a-InGaZnO4 obtained at a quenching rate of 270 K ps⁻¹, Zn atom (bonded to 4 O; 2.48 Å from the defect) at interstitial H (charge -1; as a hydroxyl; nearest metals Zn at 2.4 Å, Zn at 2.5 Å, In at 2.7 Å, In at 2.8 Å and Ga at 3.2 Å)
functional: LAK on r²SCAN geometries
remark: such values missed their lab check; a learned potential made the glass; metals trap two of the electrons, and in HSE06 such forms are almost never as stable as charge +1
nuclear quadrupole coupling constant C_Q of ⁶⁷Zn: -29.9 MHz